compound	symmetry	method	ΔEf [eV atom⁻¹]
SrNiRuO6	P312, No. 149	r²SCAN+U	-1.5
Rb2KLuBr6	P21/c, No. 14	r²SCAN+rVV10	-2.1
cubic perovskite cesium calcium bromide	Pm-3m, No. 221	r²SCAN0	-2.3
Pd2Ta4O13	P-1, No. 2	DFT-r2SCAN	-2.2
K3InBr4	I4/mmm	r²SCAN+rVV10	-1.7
Ni2SnS2	Pbcn, No. 60	DFT-r2SCAN	-0.3
CsTlCl2	Imma, No. 74	r²SCAN+rVV10	-1.8
YZr3N5	Cm, No. 8	DFT-r2SCAN	-1.8
K2TcO3	C2/m, No. 12	DFT-r2SCAN	-1.6
Zr2Mn3Be	R-3m, No. 166	DFT-r2SCAN	-0.1
RhAl5	I4/mcm	DFT-PBE	-0.4
Sr2SnSe4	I41/a, No. 88	DFT-r2SCAN	-1.5